DFT results

| formula | space group | case | method | theoretical bandgap energy [eV] |
|---|---|---|---|---|
| Li2YAlO4 | I-42m | on the lattice of Li2LaAlO4 | HSE03 | 5.92 |
| BeCu<sub>2</sub>SiSe<sub>4</sub> | I-42m, #121 | - | r²SCANh | 1.71 |
| Ca<sub>3</sub>MgSe<sub>4</sub> | Imm2, #44 | - | HSE03 | 2.73 |
| K<sub>3</sub>HCl<sub>2</sub> | P-3m1, #164 | - | r²SCAN+rVV10 | 4.16 |